## monoclinic NaAlSe₂ (C2/c)
PBEsol+SOC results
calculated widest gap near the Fermi level: 2.421 eV
calculated gap between filled and empty levels: 2.421 eV

## hexagonal FePdNi₆ (P6̄m2)
hybrid DFT (HSE06) results
largest spin moment on one atom: 3.447 μB